The reaction NH3(g) + C2H5* → NH2* + C2H6(g) (exchange with a surface group; the molecule's H atom bonds to the surface group's C atom, and the rest of the molecule stays on the surface) at a surface Al atom on (11-20) face of AlN, otherwise bare (a neighbouring N is H-terminated, 1.07 nm² supercell) was studied in r2SCAN+rVV10 (remark: charges from the smooth valence density), where its transition-state Bader charge of the reacting aluminum atom equals 2.39 e, its transition-state Bader charge of the reacting carbon atom equals -0.43 e, its transition-state Bader charge of the reacting nitrogen atom equals -1.46 e and its transition-state Bader charge of the reacting hydrogen atom equals 0.36 e.
The reaction O-Al(iBu)2* + H → O-Al(iBu)* + isobutane (ligand's removal by a hydrogen atom; following O-H* + Al(iBu)3 → O-Al(iBu)2* + isobutane; the grafted Al is bonded to one O and one OH of the surface) on OH-terminated α-cristobalite SiO2(101) with 4.9 OH nm⁻² as single silanols (1.63 nm² supercell) was studied in r2SCAN+rVV10 (remark: charges from the smooth valence density), where its transition-state Bader charge of the reacting aluminum atom equals 2.25 e, its transition-state Bader charge of the reacting carbon atom equals -0.56 e and its transition-state Bader charge of the reacting hydrogen atom equals -0.17 e.
The reaction O-H* + O-AlMe2* → (O)2AlMe* + CH4 (later ligand exchange; following O-H* + AlMe3 → O-AlMe2* + CH4; the grafted Al is bonded to one O and one OH of the surface) on hydroxylated hexagonal La2O3(0001), with 10.0 OH per nm² (1.20 nm² cell) was studied in r2SCAN+rVV10 (remark: other bonds change too), where its transition-state Bader charge of the reacting Al atom equals 2.50 e and its transition-state Bader charge of the reacting C atom equals -0.52 e.